First-principles data

r²SCAN gives MnFeRu4SnSb (P4/mmm, no. 123) a ΔE_f of -0.17 eV/atom.